Within DFT-PBEsol, the (11-20) surface of UHg2 (P6/mmm) (12.7 Å film) is found to have a density of states within about 0.2 eV of the Fermi level of 1.813 states/eV per atom, a spin polarisation near the Fermi level of 59.38 % and a largest spin moment on one atom of 2.608 μB. A slab model of the (110) surface of Cu1 Mg1 Pd2 (thickness ≈ 11 Å, Au substituted for the outermost Cu) was studied in WC, where its density of states within about 0.2 eV of the Fermi level equals 0.251 states/eV per atom. Al1 O4 Sr2 (No. 139) was studied in HSEsol+SOC, where its density of states within about 0.2 eV of the Fermi level equals 0.810 states/eV per atom. Within hybrid DFT (HSE06), the (1 1 0) surface plane of Al4 Ni5 Sc1 (No. 123) (film thickness 6.1 Å) is found to have a density of states within about 0.2 eV of the Fermi level of 0.418 states/eV per atom.